First-principles data

formula; functional; electronic permittivity; refractive index; birefringence; reflectance below the gap; electronic polarisability [Å³ per formula unit]
olivine-type lithium zinc iodide; hybrid DFT (HSE06); 3.93; 1.98; 0.050; 0.109; 25.6